Computed values

reactant complex (RC) for the ligand-exchange reaction RuF5 + SiH(CH3)3 → RuHF4 + SiF(CH3)3 in the gas phase, quartet by r²SCAN-D4//ωB97X-D3(BJ) (remark: not checked against measurements) → H − H(separated reactants) at 298 K -128.2 kJ/mol
pre-reaction complex of the gas-phase protolysis In(CH3)3 + HN(CH3)2 → In(N(CH3)2)(CH3)2 + CH4, singlet by PW6B95-D3(BJ)//ωB97X-D3(BJ) (remark: not checked against measurements) → H − H(separated reactants) at 298 K -69.1 kJ/mol
pre-reaction complex of the gas-phase protolysis TiF4 + CH3C(O)OH → Ti(CH3C(O)O)F3 + HF, singlet by PBE0-D3(BJ)//ωB97X-D3(BJ) (remark: not checked against measurements) → H − H(separated reactants) at 298 K -65.8 kJ/mol
intermediate species in the vapor-phase ligand exchange of RuOF4 with AlI3 producing RuOF3I and AlFI2, singlet, with both the old and the new bonds by PBE0-D3(BJ)//ωB97X-D3(BJ) (remark: not checked against measurements) → H − H(separated reactants) at 298 K -137.1 kJ/mol